First-principles data

Q: What does r2SCAN give for monoclinic KYSiS₄ (space group P2₁, No. 4)?
A: The bulk modulus is 27 GPa.

Task: estimate the r2SCAN result for hexagonal BaNi₂Al₃ (space group P6/mmm, No. 191).
Answer: bulk modulus 89 GPa